| formula | space group | case | theory | remark | result |
|---|---|---|---|---|---|
| TiSn3SSe7 | P3m1, #156 | - | r²SCAN+D3(BJ) | - | volume 24.8 Å3/atom |
| dry ice (CO2) | - | at 1 GPa | DFT (PBEsol) | - | CBM effective mass 0.74 m_0 |
| WPt2Co | Cmcm | at 2 GPa | r²SCAN+rVV10 | - | net magnetization 0.49 μB per atom |
| C8O4Se2 | Pca21, #29 | on the lattice of C8O4S2 | HSE06+D3(BJ) | - | theoretical E_gap 2.04 eV |
| Hf5Fe4Au | P4/mmm | - | r2SCAN meta-GGA | - | heat of formation -0.18 eV per atom |
| Sc2MnNi2 | Immm | - | MACE-MPA-0 (machine-learned potential) | not the ground state | heat of formation -0.37 eV per atom |
| NbV5 | P-3m1, #164 | -2% uniaxial strain along [0001] | HLE17 | - | DOS within ~0.2 eV of E_F 1.834 states/eV per atom |
| Ti5Nb4Ir | P4/mmm | on the lattice of Ti5Mo4Ir | PET-OMAD-S (machine-learned potential) | - | single-crystal elastic constant C44 21.11 GPa; Poisson's ratio ν_H in the Hill approximation 0.444 |
| CaYLi2Ga2 | P-3m1, #164 | - | DFT (PBEsol) | - | softest optical mode frequency at q = 0 (negative if unstable) 99.24 cm^-1 |
| Pd3Pt3Al8 | P2/m | - | PET-OMat-S (machine-learned potential) | - | polycrystalline shear modulus in the Voigt-Reuss-Hill approximation 34.49 GPa; isotropic Young's modulus in the Voigt–Reuss–Hill (VRH) scheme 92.68 GPa; Poisson's ratio ν_H in the Hill approximation 0.344; longitudinal sound velocity v_l (polycrystalline) 4.255 km/s; v_t (polycrystal) 2.078 km/s; Debye temperature (elastic) 272.2 K |
| SrCoCuZn | R3m, #160 | - | PBEsol+SOC | - | net magnetization 0.15 μB per atom |
| Sn3Pb3STe5 | Cm, #8 | - | PET-OMAD-S (machine-learned potential) | without LO-TO splitting | highest-frequency Γ mode without LO–TO splitting 162 cm^-1 |